First-principles data

Compound & Case & Functional & Remark & E$_{sol}$ per Ce (fluorite CeO$_{2}$ → monoclinic HfO$_{2}$) [eV per Ce] \\
\hline
free-standing Hf$_{0.5}$Zr$_{0.5}$O$_{2}$ slab (parent phase: tetragonal P42/nmc, orientation: (101), cation layers: 6) & indexed on a 3.6 × 3.6 × 5.2 Å cell, Hf and Zr in alternate planes, bare, doped with 1 Ce for Hf per 45 Å² cell, dopants in the outermost cation layer & one-shot HSE06 on r²SCAN+rVV10 orbitals and geometries & not checked against measurements & -0.796 \\